According to scalar-relativistic r²SCAN, an isolated pair of neutral Ge and Ta atoms (lowest electronic state found) has a highest occupied molecular orbital energy at a separation of 0.35 Å of -5.68 eV, a highest occupied molecular orbital energy at a separation of 0.4 Å of -4.96 eV, a highest occupied molecular orbital energy at a separation of 0.45 Å of -4.80 eV, a highest occupied molecular orbital energy at a separation of 0.5 Å of -4.91 eV, a highest occupied molecular orbital energy at a separation of 0.6 Å of -4.83 eV and a highest occupied molecular orbital energy at a separation of 0.7 Å of -5.17 eV.
At the scalar-relativistic r²SCAN level, an isolated neutral H–He atom pair (lowest-energy electronic state found) shows a highest occupied molecular orbital energy at a separation of 2 Å of -7.82 eV and a highest occupied molecular orbital energy at a separation of 2.2 Å of -7.91 eV.
According to scalar-relativistic r²SCAN, an isolated neutral Li–Ta atom pair (lowest-energy electronic state found) has a highest occupied molecular orbital energy at a separation of 1.5 Å of -4.44 eV, a highest occupied molecular orbital energy at a separation of 1.6 Å of -3.87 eV, a highest occupied molecular orbital energy at a separation of 1.8 Å of -3.84 eV, a highest occupied molecular orbital energy at a separation of 2 Å of -3.68 eV and a highest occupied molecular orbital energy at a separation of 2.2 Å of -3.48 eV.
According to scalar-relativistic r²SCAN, an isolated neutral Al–Tc atom pair (lowest-energy electronic state found) has a highest occupied molecular orbital energy at a separation of 0.2 Å of -3.54 eV, a highest occupied molecular orbital energy at a separation of 0.25 Å of -3.44 eV, a highest occupied molecular orbital energy at a separation of 0.3 Å of -3.35 eV, a highest occupied molecular orbital energy at a separation of 0.35 Å of -3.28 eV, a highest occupied molecular orbital energy at a separation of 0.4 Å of -3.54 eV and a highest occupied molecular orbital energy at a separation of 0.45 Å of -5.10 eV.
According to scalar-relativistic r²SCAN, an isolated neutral Nb–Sb atom pair (lowest-energy electronic state found) has a highest occupied molecular orbital energy at a separation of 0.8 Å of -4.71 eV, a highest occupied molecular orbital energy at a separation of 0.9 Å of -4.89 eV, a highest occupied molecular orbital energy at a separation of 1 Å of -4.74 eV, a highest occupied molecular orbital energy at a separation of 1.1 Å of -4.07 eV, a highest occupied molecular orbital energy at a separation of 1.2 Å of -3.38 eV and a highest occupied molecular orbital energy at a separation of 1.3 Å of -3.97 eV.
At the scalar-relativistic r²SCAN level, an isolated pair of neutral Nb and Ba atoms (lowest electronic state found) shows a highest occupied molecular orbital energy at a separation of 1.4 Å of -3.54 eV, a highest occupied molecular orbital energy at a separation of 1.5 Å of -2.90 eV, a highest occupied molecular orbital energy at a separation of 1.6 Å of -2.96 eV, a highest occupied molecular orbital energy at a separation of 1.8 Å of -2.70 eV, a highest occupied molecular orbital energy at a separation of 2 Å of -2.96 eV and a highest occupied molecular orbital energy at a separation of 2.2 Å of -3.20 eV.
At the scalar-relativistic r²SCAN level, an isolated neutral Sc–Xe atom pair (lowest-energy electronic state found) shows a highest occupied molecular orbital energy at a separation of 2 Å of -2.64 eV, a highest occupied molecular orbital energy at a separation of 2.2 Å of -2.83 eV, a highest occupied molecular orbital energy at a separation of 2.4 Å of -2.95 eV, a highest occupied molecular orbital energy at a separation of 2.6 Å of -3.06 eV, a highest occupied molecular orbital energy at a separation of 2.8 Å of -3.17 eV and a highest occupied molecular orbital energy at a separation of 3 Å of -3.26 eV.
At the scalar-relativistic r²SCAN level, an isolated neutral Ar–Zn atom pair (lowest-energy electronic state found) shows a highest occupied molecular orbital energy at a separation of 0.2 Å of -4.15 eV, a highest occupied molecular orbital energy at a separation of 0.25 Å of -5.16 eV, a highest occupied molecular orbital energy at a separation of 0.3 Å of -4.59 eV, a highest occupied molecular orbital energy at a separation of 0.35 Å of -4.19 eV, a highest occupied molecular orbital energy at a separation of 0.4 Å of -3.68 eV and a highest occupied molecular orbital energy at a separation of 0.45 Å of -4.17 eV.
According to scalar-relativistic r²SCAN, an isolated neutral Re–Bi atom pair (lowest-energy electronic state found) has a highest occupied molecular orbital energy at a separation of 1 Å of -5.23 eV, a highest occupied molecular orbital energy at a separation of 1.1 Å of -5.32 eV, a highest occupied molecular orbital energy at a separation of 1.2 Å of -5.26 eV, a highest occupied molecular orbital energy at a separation of 1.3 Å of -5.14 eV, a highest occupied molecular orbital energy at a separation of 1.4 Å of -4.81 eV and a highest occupied molecular orbital energy at a separation of 1.5 Å of -4.55 eV.
According to scalar-relativistic r²SCAN, an isolated neutral Ni–La atom pair (lowest-energy electronic state found) has a highest occupied molecular orbital energy at a separation of 0.7 Å of -2.50 eV, a highest occupied molecular orbital energy at a separation of 0.8 Å of -2.79 eV, a highest occupied molecular orbital energy at a separation of 0.9 Å of -2.46 eV, a highest occupied molecular orbital energy at a separation of 1 Å of -2.60 eV, a highest occupied molecular orbital energy at a separation of 1.1 Å of -2.78 eV and a highest occupied molecular orbital energy at a separation of 1.2 Å of -2.89 eV.
According to scalar-relativistic r²SCAN, an isolated pair of neutral Kr and Pd atoms (lowest electronic state found) has a highest occupied molecular orbital energy at a separation of 0.3 Å of -1.52 eV, a highest occupied molecular orbital energy at a separation of 0.35 Å of -2.24 eV, a highest occupied molecular orbital energy at a separation of 0.4 Å of -1.69 eV, a highest occupied molecular orbital energy at a separation of 0.45 Å of -2.91 eV, a highest occupied molecular orbital energy at a separation of 0.5 Å of -3.08 eV and a highest occupied molecular orbital energy at a separation of 0.6 Å of -3.19 eV.
According to scalar-relativistic r²SCAN, an isolated pair of neutral Zr and Ru atoms (lowest electronic state found) has a highest occupied molecular orbital energy at a separation of 0.7 Å of -2.57 eV, a highest occupied molecular orbital energy at a separation of 0.8 Å of -3.18 eV, a highest occupied molecular orbital energy at a separation of 0.9 Å of -3.46 eV, a highest occupied molecular orbital energy at a separation of 1 Å of -3.50 eV, a highest occupied molecular orbital energy at a separation of 1.1 Å of -3.48 eV and a highest occupied molecular orbital energy at a separation of 1.2 Å of -3.46 eV.
According to scalar-relativistic r²SCAN, an isolated neutral Ti–Ba atom pair (lowest-energy electronic state found) has a highest occupied molecular orbital energy at a separation of 0.7 Å of -3.48 eV, a highest occupied molecular orbital energy at a separation of 0.8 Å of -4.32 eV, a highest occupied molecular orbital energy at a separation of 0.9 Å of -4.12 eV, a highest occupied molecular orbital energy at a separation of 1 Å of -3.87 eV, a highest occupied molecular orbital energy at a separation of 1.1 Å of -3.37 eV and a highest occupied molecular orbital energy at a separation of 1.2 Å of -2.89 eV.
According to scalar-relativistic r²SCAN, an isolated neutral P–Hg atom pair (lowest-energy electronic state found) has a highest occupied molecular orbital energy at a separation of 0.25 Å of -3.79 eV, a highest occupied molecular orbital energy at a separation of 0.3 Å of -3.74 eV, a highest occupied molecular orbital energy at a separation of 0.35 Å of -3.04 eV, a highest occupied molecular orbital energy at a separation of 0.4 Å of -2.54 eV, a highest occupied molecular orbital energy at a separation of 0.45 Å of -2.23 eV and a highest occupied molecular orbital energy at a separation of 0.5 Å of -2.06 eV.
At the scalar-relativistic r²SCAN level, an isolated neutral Hf–Re atom pair (lowest-energy electronic state found) shows a highest occupied molecular orbital energy at a separation of 1 Å of -2.72 eV, a highest occupied molecular orbital energy at a separation of 1.1 Å of -2.80 eV, a highest occupied molecular orbital energy at a separation of 1.2 Å of -2.93 eV, a highest occupied molecular orbital energy at a separation of 1.3 Å of -3.13 eV, a highest occupied molecular orbital energy at a separation of 1.4 Å of -3.40 eV and a highest occupied molecular orbital energy at a separation of 1.5 Å of -3.74 eV.
At the scalar-relativistic r²SCAN level, an isolated pair of neutral C and P atoms (lowest electronic state found) shows a highest occupied molecular orbital energy at a separation of 0.7 Å of -2.55 eV, a highest occupied molecular orbital energy at a separation of 0.8 Å of -2.98 eV, a highest occupied molecular orbital energy at a separation of 0.9 Å of -5.00 eV, a highest occupied molecular orbital energy at a separation of 1 Å of -6.49 eV, a highest occupied molecular orbital energy at a separation of 1.1 Å of -7.31 eV and a highest occupied molecular orbital energy at a separation of 1.2 Å of -7.79 eV.
At the scalar-relativistic r²SCAN level, an isolated neutral Sc–Ir atom pair (lowest-energy electronic state found) shows a highest occupied molecular orbital energy at a separation of 0.7 Å of -3.19 eV, a highest occupied molecular orbital energy at a separation of 0.8 Å of -3.77 eV, a highest occupied molecular orbital energy at a separation of 0.9 Å of -3.80 eV, a highest occupied molecular orbital energy at a separation of 1 Å of -3.67 eV, a highest occupied molecular orbital energy at a separation of 1.1 Å of -3.53 eV and a highest occupied molecular orbital energy at a separation of 1.2 Å of -3.46 eV.
According to scalar-relativistic r²SCAN, an isolated pair of neutral Ti and Tc atoms (lowest electronic state found) has a highest occupied molecular orbital energy at a separation of 0.25 Å of -5.88 eV, a highest occupied molecular orbital energy at a separation of 0.3 Å of -5.74 eV, a highest occupied molecular orbital energy at a separation of 0.35 Å of -4.64 eV, a highest occupied molecular orbital energy at a separation of 0.4 Å of -5.82 eV, a highest occupied molecular orbital energy at a separation of 0.45 Å of -4.50 eV and a highest occupied molecular orbital energy at a separation of 0.5 Å of -2.18 eV.
At the scalar-relativistic r²SCAN level, an isolated pair of neutral Ag and W atoms (lowest electronic state found) shows a highest occupied molecular orbital energy at a separation of 1.5 Å of -4.26 eV, a highest occupied molecular orbital energy at a separation of 1.6 Å of -4.27 eV, a highest occupied molecular orbital energy at a separation of 1.8 Å of -4.40 eV, a highest occupied molecular orbital energy at a separation of 2 Å of -4.44 eV, a highest occupied molecular orbital energy at a separation of 2.2 Å of -4.45 eV and a highest occupied molecular orbital energy at a separation of 2.4 Å of -4.49 eV.
At the scalar-relativistic r²SCAN level, an isolated neutral Rb–Ta atom pair (lowest-energy electronic state found) shows a highest occupied molecular orbital energy at a separation of 0.35 Å of -3.59 eV, a highest occupied molecular orbital energy at a separation of 0.4 Å of -4.14 eV, a highest occupied molecular orbital energy at a separation of 0.45 Å of -4.12 eV, a highest occupied molecular orbital energy at a separation of 0.5 Å of -4.85 eV, a highest occupied molecular orbital energy at a separation of 0.6 Å of -4.78 eV and a highest occupied molecular orbital energy at a separation of 0.7 Å of -4.68 eV.
According to scalar-relativistic r²SCAN, an isolated neutral Cs–Re atom pair (lowest-energy electronic state found) has a highest occupied molecular orbital energy at a separation of 2.6 Å of -2.97 eV, a highest occupied molecular orbital energy at a separation of 2.8 Å of -2.60 eV and a highest occupied molecular orbital energy at a separation of 3 Å of -2.28 eV.
According to scalar-relativistic r²SCAN, an isolated neutral Si–Re atom pair (lowest-energy electronic state found) has a highest occupied molecular orbital energy at a separation of 2 Å of -5.30 eV.
At the scalar-relativistic r²SCAN level, an isolated pair of neutral Co and Rh atoms (lowest electronic state found) shows a highest occupied molecular orbital energy at a separation of 0.3 Å of -4.70 eV, a highest occupied molecular orbital energy at a separation of 0.35 Å of -4.24 eV, a highest occupied molecular orbital energy at a separation of 0.4 Å of -4.84 eV, a highest occupied molecular orbital energy at a separation of 0.45 Å of -4.71 eV, a highest occupied molecular orbital energy at a separation of 0.5 Å of -4.10 eV and a highest occupied molecular orbital energy at a separation of 0.6 Å of -4.53 eV.
At the scalar-relativistic r²SCAN level, an isolated neutral Na–K atom pair (lowest-energy electronic state found) shows a highest occupied molecular orbital energy at a separation of 0.9 Å of -3.52 eV, a highest occupied molecular orbital energy at a separation of 1 Å of -3.54 eV, a highest occupied molecular orbital energy at a separation of 1.1 Å of -3.52 eV, a highest occupied molecular orbital energy at a separation of 1.2 Å of -3.46 eV, a highest occupied molecular orbital energy at a separation of 1.3 Å of -3.40 eV and a highest occupied molecular orbital energy at a separation of 1.4 Å of -3.35 eV.